DFT results

Compound  System  Method  Remark  Highest-frequency Γ mode without LO–TO splitting [cm^-1]
ordered W0.5Mo0.5SSe  freestanding sheet, both in-plane lattice constants changed by +1.5%  GFN1-xTB (tight binding)  without LO-TO splitting  389